Calculated properties

Al$_2$Mo$_3$C in P4$_1$32, No. 213 was studied in PET-MAD-S 1.6 (machine-learned potential), where its formation energy from the elements equals -0.21 eV per atom.
Within WC, the point defect Vac$_{Cd}^{0}$ (next to 2 F and 4 O) in Cd$_5$B$_3$O$_9$F in Cm, No. 8 (36-atom cell) is found to have a net spin magnetisation per cell of 2.001 μB and a maximum atom-resolved spin moment of 0.166 μB.